First-principles data

formula, case, theory, remark, shortest adsorbate-to-substrate O–Rh bond distance [Å], longest C-H bond length in the adsorbate [Å], C-O bond length of the adsorbed species [Å]
adsorbed CH3O on the rhodium (211) surface already bearing 1.7 methylcyclopentadienyl groups per square nanometer, in-plane cell area 1.78 nm², rev-vdW-DF2, the layer has a lower arrangement that the search missed, 2.08, 1.11, 1.43